Computed values

r2SCAN run on NiPdSi2 (space group P2_1/m, monoclinic) finished: elastic stiffness constant C11 = 272 GPa, elastic stiffness constant C12 = 150 GPa, elastic stiffness constant C13 = 111 GPa, elastic stiffness constant C22 = 213 GPa, elastic stiffness constant C23 = 152 GPa, elastic stiffness constant C33 = 243 GPa
GW (G₀W₀@r2SCAN) run on CaSnTe2 (space group P4/mmm) finished: calculated E_gap = 0.62 eV
r2SCAN run on ScCu2Zn10 (space group Fmmm, orthorhombic) finished: smallest copper–copper separation d_min = 2.48 Å, Cu–Zn nearest-neighbor distance = 2.48 Å, smallest zinc–zinc separation d_min = 2.48 Å, Sc–Zn nearest-neighbor distance = 3.00 Å
r2SCAN shifted to the HSE06 gap run on AgBi2ScS5 (space group Cmc2_1, orthorhombic) finished: na(589 nm) = 3.55, refractive index along the b axis at 589 nm = 3.97, refractive index nc at 589 nm = 3.42
r2SCAN+SOC run on ScFeIn5 (space group P4/mmm) finished: magnetocrystalline anisotropy coefficient = -0.66 MJ/m³, magneto-crystalline anisotropy energy E_MCA = -0.63 meV per magnetic atom
r2SCAN run on Sr3Au4Zn2In2 (space group P-3m1, trigonal) finished: elastic stiffness constant C11 = 82.5 GPa, elastic stiffness constant C12 = 51.6 GPa, elastic stiffness constant C13 = 38.4 GPa, elastic stiffness constant C33 = 50.7 GPa, elastic stiffness constant C44 = 15.1 GPa, elastic stiffness constant C14 = 1.4 GPa
HSE06 run on C7H10ClN3O3S (space group P-1, triclinic) finished: calculated E_gap = 4.75 eV
r2SCAN run on CuSc5S4 (space group C2/m, monoclinic) finished: electron occupation of the 3d subshell per copper atom = 9.6, EF-referenced center of mass of the occupied Cu 3d partial DOS = -3.50 eV, electron occupation of the 3d subshell per scandium atom = 2.0, EF-referenced center of mass of the occupied Sc 3d partial DOS = -2.96 eV, electron occupation of the 3p subshell per sulfur atom = 4.8, EF-referenced center of mass of the occupied S 3p partial DOS = -5.35 eV
r2SCAN run on Y2Au4Zn5 (space group Fmmm, orthorhombic) finished: elastic stiffness constant C44 = 28.2 GPa, elastic stiffness constant C55 = 55.5 GPa, elastic stiffness constant C66 = 45.3 GPa
r2SCAN run on LuSb2O4Cl (space group P4/mmm, tetragonal) finished: E_f = -2.19 eV atom⁻¹
r2SCAN run on Ni2PdSb (space group Pmmn) finished: plasma frequency ωp = 5.36 eV, Fermi velocity vF (rms) = 4.90 ×10⁵ m/s, λ × ρ0 = 8.68 ×10⁻¹⁶ Ω m², lowest plasma frequency ωp = 4.92 eV, highest plasma frequency ωp in any direction = 5.85 eV, best-axis ρλ = 7.48 ×10⁻¹⁶ Ω m²
r2SCAN run on Sc3Ru2Ga4 (space group C2/m) finished: avg. Bader charge (Sc) = 1.52 e, avg. Bader charge (Ru) = -1.32 e, avg. Bader charge (Ga) = -0.48 e
r2SCAN+rVV10 run on C17H12F4O (space group P-1, triclinic) finished: avg. Bader charge (C) = 0.20 e, avg. Bader charge (H) = 0.04 e, avg. Bader charge (O) = -1.14 e, avg. Bader charge (F) = -0.68 e
r2SCAN run on AuTi2S4 (space group Fd-3m, cubic) finished: optical absorption per unit volume of a small spherical particle in water between 400 and 700 nm = 17 μm²/μm³, optical absorption per unit volume of a small spherical particle in water between 700 and 1350 nm = 6.5 μm²/μm³
HSE06 run on Tl3Cu2PdBr8 (space group P-3m1) finished: calculated E_gap = 0.00 eV
r2SCAN run on Sc3RuRh2Si3 (space group Amm2) finished: mean atomic volume = 15.6 Å³ per atom